Q: What does DFT-LDA give for InGaBAs₃ (P3m1)?
A: The DOS near EF (about ±0.2 eV) is 0.044 states/eV per atom.